{"compound": "Pd7Co", "space_group": "I4/mmm", "method": "WC", "density of states within about 0.2 eV of the Fermi level [states/eV per atom]": 1.502, "spin polarisation near the Fermi level [%]": -47.83, "largest spin moment on one atom [μB]": 2.181}
{"compound": "ScGa2AlN4", "space_group": "P-42m", "method": "DFT (r2SCAN)", "lattice constant a [Å]": 4.590, "lattice constant c [Å]": 4.525, "density [g/cm³]": 4.658, "mean distance to the nearest neighbour [Å]": 1.943, "shortest distance from Al to its first shell of neighbours [Å]": 1.907, "longest distance from Al to its first shell of neighbours [Å]": 1.907}